Simulation summary

r²SCAN+U predicts that NiMnSc2O6 in P21/c has a formation energy from the elements of -2.8 eV/atom. r2SCAN predicts that BaSrTi2O6 in I4mm has a formation energy from the elements of -3.4 eV/atom. HSE06+D3 gives K2Sn2O3 in R-3m a formation energy from the elements of -1.5 eV/atom. HSE06+D3 predicts that Sb2Se2S in R-3m has a formation energy from the elements of -0.3 eV/atom. r2SCAN predicts that La4Mg3In in Fmm2 (spin-restricted) has a formation energy from the elements of -0.3 eV/atom. r²SCAN+rVV10 predicts that Nd2TeS2 in P-3m1 has a formation energy from the elements of -2.2 eV/atom. r2SCAN predicts that YZr4N5 in I4/m has a formation energy from the elements of -1.9 eV/atom. r2SCAN gives TiTaN in P-3m1 a formation energy from the elements of -1.2 eV/atom. r2SCAN predicts that Zr15MoO32 in P1 has a formation energy from the elements of -3.6 eV/atom. PBEsol predicts that Sc3GaN in Pm-3m has a formation energy from the elements of -1.3 eV/atom. r2SCAN gives BiNbO4 in P-1 a formation energy from the elements of -2.3 eV/atom. r2SCAN gives Hf4N in Pm-3m a formation energy from the elements of -0.8 eV/atom. r²SCAN+D4 predicts that Pt2S3 in C2/m has a formation energy from the elements of -0.3 eV/atom. HSE06+D3 gives CuScSnS3 in Cmc21 a formation energy from the elements of -1.2 eV/atom. r2SCAN gives Mg3Zr5 in Pmm2 a formation energy from the elements of 0.0 eV/atom. HSEsol gives Cd7Al8SnSb8Te8 in P1 a formation energy from the elements of -0.3 eV/atom.